DFT results

Pd3Ni4 in R3m, spins alternating (11-20) planes by PBEsol => magnetization M 0.00 μB per atom
Ba2TiMoO6 in Fm-3m by PBE => volume per atom 13.3 Å³/atom
wurtzite ZnS in P63mc by r2SCAN => cell parameter a 3.805 angstrom, c-axis length 6.244 angstrom, ρ 4.135 g/cm³, nearest-neighbor distance averaged over all atoms 2.333 angstrom; vs experimental value: a = 3.822, c = 6.259 Å (hexagonal), density = 4.09 g/cm³ (wurtzite 2H, X-ray density)
W2MoO9 in Cmmm, uniaxial strain ε = +1.5% along [001] by PBEsol => energy difference ΔE with respect to the unstrained lattice 5.421 meV atom⁻¹, σ (uniaxial, tension positive) 7.901 GPa
AuAl2Bi2 in C2/c by MACE-MPA-0 (machine-learned potential) => arithmetic mean of the Voigt and Reuss shear moduli 12.41 GPa, E_VRH 34.62 GPa
PbSnSe3, sheet, uniaxial strain εyy = +2.4%, y in-plane and ⊥ shortest lattice vector by rev-vdW-DF2 => nearest-neighbor distance averaged over all atoms 2.793 angstrom, vertical height h between the lowest and highest atoms 7.158 angstrom, distance from selenium to the closest atom in its first coordination shell 2.771 angstrom, first-shell Se bond distance (max.) 2.851 angstrom, lateral strain ε_lat (in-plane) -0.578 %
Co3Cu in P-3m1, (11-20) in-plane biaxial strain of -0.75% by PBEsol => volume per atom 10.5 Å³/atom
NbCrN2 in Pmm2 by PBE => volume per atom 9.7 Å³/atom
Rb2WCl6 in Fm-3m, at the lattice parameters of Rb2WBr6 by PBEsol => Poisson's ratio (Voigt–Reuss–Hill average) 0.145, longitudinal sound speed in the polycrystalline material 1.530 km/s, shear sound speed (polycrystalline) 0.986 km/s, θD from elastic constants 102.3 K
Mn2NiZnAl4 in Pmmm by PBE => enthalpy of formation -0.28 eV atom⁻¹
kesterite Cu2ZnSnSe4, (001) in-plane biaxial strain of -1.5% by PBEsol (remark: doubtful) => average in-plane stress (tensile positive) -1.198 GPa
GaAl6Sb7 in I-4m2 by PBE => conduction-band effective mass 0.16 mₑ
Y3Cr2Si3 in Cmcm by PBE => enthalpy of formation -0.54 eV atom⁻¹
NiSb in F-43m by r2SCAN => density of electronic states g(E) within roughly 0.2 eV on either side of the Fermi level 0.792 states/eV per atom, average band velocity magnitude at EF 7.206 10⁵ m/s, relative energy E_rel (reference: P63/mmc structure) 471.9 meV atom⁻¹
Ti4S2Se3Te3 in P3m1 by r²SCAN+rVV10 (remark: doubtful: the gap is so narrow that the bands may be crossed or inverted) => calculated smallest direct gap 0.466 eV
Sr3NbTi2O9 in P4/mmm by PBEsol (remark: doubtful: it includes the strain energy of another functional's geometry) => enthalpy of formation -3.15 eV atom⁻¹